Computed values

Within r²SCAN+rVV10, a random alloy of MgSe0.511Te0.489 [F-43m, #216] is found to have an enthalpy of formation of -1.23 eV atom⁻¹. Within r²SCAN with HSE06 band edges, Sn3Ba4O10 [I4/mmm, #139] is found to have a p-type doping limit above the VBM of 0.89 eV and an n-type Fermi-level limit below the conduction band edge of -0.98 eV.